Ta3WC4 (Pm-3m) was studied in PET-OMAD-S (machine-learned potential), where its Hill-averaged shear modulus G_H equals 150.3 GPa, its Young's modulus E in the Hill approximation equals 390.0 GPa and its ω_max(Γ) of the simulation cell equals 634.6 cm⁻¹. Within PET-MAD-S 1.6 (machine-learned potential), Zr3CN2 (Immm) is found to have a Hill-averaged shear modulus G_H of 154.9 GPa and a Young's modulus E in the Hill approximation of 374.7 GPa.